1. MgZnO2 (Pmc21) with 6.25% of the Zn sites occupied by Zr (1.3×10²¹ cm⁻³), ordered-alloy model without spin-orbit coupling, periodic arrangement of neutral dopant atoms, undoped bulk r2SCAN cell dimensions: TASK on r2SCAN geometries (remark: not checked against measurements) relative conduction band velocity at EF assuming one electron per dopant (doped over undoped, with the dopant-array band-folding correction) 0.91, spectral weight of the unfolded conduction band at the hypothetical EF for n = N_dopant 69 %, zirconium admixture in the conduction band at the level reached if each dopant gave one electron 3.2 %, projection of the pristine host conduction band onto the atom the dopant replaces, at the Fermi energy assuming one electron per dopant 2.1 %
2. diamond (Fd-3m) with Te on 0.781% of the C sites (1.4×10²¹ cm⁻³), periodic array of neutral dopants, at the undoped r2SCAN lattice, site symmetry 3m, no spin-orbit coupling: TASK on r2SCAN geometries (remark: not checked against measurements; another form is close in energy, and other methods may prefer it) relative conduction band velocity at EF assuming one electron per dopant (doped over undoped, with the dopant-array band-folding correction) 0.93, spectral weight of the unfolded conduction band at the hypothetical EF for n = N_dopant 74 %, tellurium admixture in the conduction band at the level reached if each dopant gave one electron 10 %, projection of the pristine host conduction band onto the atom the dopant replaces, at the Fermi energy assuming one electron per dopant 0.8 %